Within r2SCAN+rVV10, SrHgGeSe4 (No. 40) (evaluated at temperature T = 300 K) is found to have a 50% thermal conductivity accumulation frequency at 100 nm grain size of 40 1/cm and a 90% thermal conductivity accumulation frequency at 100 nm grain size of 88 1/cm.
Within r2SCAN, CaPdF4 (No. 140) (evaluated at temperature T = 300 K) is found to have a 50% thermal conductivity accumulation frequency at 100 nm grain size of 79 1/cm and a 90% thermal conductivity accumulation frequency at 100 nm grain size of 213 1/cm.
Within r2SCAN, Li2SrSiO4 (No. 152) (evaluated at temperature T = 600 K) is found to have a 50% thermal conductivity accumulation frequency at 100 nm grain size of 74 1/cm and a 90% thermal conductivity accumulation frequency at 100 nm grain size of 248 1/cm.
MnFeOTe (No. 11) (evaluated at temperature T = 300 K) was studied in r2SCAN, where its 50% thermal conductivity accumulation frequency at 100 nm grain size equals 49 1/cm and its 90% thermal conductivity accumulation frequency at 100 nm grain size equals 225 1/cm.
MgZn2F6 (No. 162) (evaluated at temperature T = 300 K) was studied in r2SCAN, where its 50% thermal conductivity accumulation frequency at 100 nm grain size equals 90 1/cm and its 90% thermal conductivity accumulation frequency at 100 nm grain size equals 283 1/cm.
Within r2SCAN, Cu3TaTeSe2S (Cm) (at 300 K) is found to have a 50% thermal conductivity accumulation frequency at 100 nm grain size of 42 1/cm and a 90% thermal conductivity accumulation frequency at 100 nm grain size of 69 1/cm.
Within r2SCAN, Li3NbO4 (No. 31) (evaluated at temperature T = 300 K) is found to have a 50% thermal conductivity accumulation frequency at 100 nm grain size of 93 1/cm and a 90% thermal conductivity accumulation frequency at 100 nm grain size of 281 1/cm.
BaCaMgBi2 (Cmc21) (at 300 K) was studied in r2SCAN+rVV10, where its 50% thermal conductivity accumulation frequency at 100 nm grain size equals 44 1/cm and its 90% thermal conductivity accumulation frequency at 100 nm grain size equals 86 1/cm.
ScSnNbO6 (No. 102) (evaluated at temperature T = 300 K) was studied in r2SCAN, where its 50% thermal conductivity accumulation frequency at 100 nm grain size equals 107 1/cm and its 90% thermal conductivity accumulation frequency at 100 nm grain size equals 248 1/cm.
Within r2SCAN+U, LaCrO3 (R-3c) (at 600 K) is found to have a 50% thermal conductivity accumulation frequency at 100 nm grain size of 189 1/cm and a 90% thermal conductivity accumulation frequency at 100 nm grain size of 410 1/cm.
Ca3CoScO6 (R-3c) (at 600 K) was studied in r2SCAN+U, where its 50% thermal conductivity accumulation frequency at 100 nm grain size equals 124 1/cm and its 90% thermal conductivity accumulation frequency at 100 nm grain size equals 353 1/cm.
Sr2YFeO5 (No. 36) (evaluated at temperature T = 600 K) was studied in r2SCAN+U, where its 50% thermal conductivity accumulation frequency at 100 nm grain size equals 73 1/cm and its 90% thermal conductivity accumulation frequency at 100 nm grain size equals 259 1/cm.
Within r2SCAN+U, V(SeO3)2 (No. 14) (evaluated at temperature T = 300 K) is found to have a 50% thermal conductivity accumulation frequency at 100 nm grain size of 61 1/cm and a 90% thermal conductivity accumulation frequency at 100 nm grain size of 239 1/cm.
Within r2SCAN+U, orthorhombic DyMnO3 (evaluated at temperature T = 600 K) is found to have a 50% thermal conductivity accumulation frequency at 100 nm grain size of 77 1/cm and a 90% thermal conductivity accumulation frequency at 100 nm grain size of 442 1/cm.
La2InGaO6 (No. 14) (evaluated at temperature T = 600 K) was studied in r2SCAN, where its 50% thermal conductivity accumulation frequency at 100 nm grain size equals 63 1/cm and its 90% thermal conductivity accumulation frequency at 100 nm grain size equals 295 1/cm.
Within r2SCAN, Be2SnSiP4 (No. 82) (evaluated at temperature T = 300 K) is found to have a 50% thermal conductivity accumulation frequency at 100 nm grain size of 105 1/cm and a 90% thermal conductivity accumulation frequency at 100 nm grain size of 250 1/cm.